crystal; symmetry; case; method; remark; result
NiAl; Pm-3m; unsupported (110) film with a thickness of 3.04 nm, made, 15 atomic planes, ordered array of 8.6 O adatoms per nm² on the upper surface; RPBE on rescaled r2SCAN geometries; -; electronic density of states D(E_F) per atom of the conducting material 0.448 states/(eV atom)
Ta2N; P-3m1; randomly located tantalum vacancy defects (V_Ta), 12.1 defects per 100 lattice sites, i.e. 18% of the Ta sublattice; LDA on PBEsol geometries; -; g(E_F), electronic density of states per atom at the Fermi level 0.43 states/(eV atom)
ZrN; Fm-3m; random distribution of H on the N sublattice, 12.0 defects per 100 lattice sites, i.e. 24% of the N sublattice; PBEsol; -; g(E_F), electronic density of states per atom at the Fermi level 0.35 states/(eV atom)
Co; P63/mmc; unsupported (0001) film with a thickness of 1.78 nm, made, thickness of 9 atomic planes; RPBE on rescaled PBEsol geometries; -; g(E_F), electronic density of states per atom at the Fermi level 0.857 states/(eV atom)
CoSi; P213; unsupported (100) film with a thickness of 0.44 nm, made, 8-atomic-layer slab, Co/Si termination on both sides, each cut 1.32 Å above the adjacent Co/Si layer; RPBE on rescaled r2SCAN geometries; functionals differ widely on its moments; g(E_F), electronic density of states per atom at the Fermi level 0.925 states/(eV atom)
RhAl; Pm-3m; randomly placed Rh atoms on Al sites, 11.8 per 100 lattice sites, or 24% of the Al sites; PBEsol; a cell changed shape, which a film might not allow; g(E_F), electronic density of states per atom at the Fermi level 0.86 states/(eV atom)
RuAl; Pm-3m; free-standing 1.05 nm thick (110) film, 5 atomic layers; PBEsol + non-self-consistent spin-orbit coupling on rescaled r2SCAN geometries; functionals differ widely on its moments; g(E_F), electronic density of states per atom at the Fermi level 0.977 states/(eV atom)
amorphous Mo80C20; -; melt-quenched; PBEsol; a learned potential made the glass; electronic DOS N(ε_F) per atom 0.69 states/(eV atom)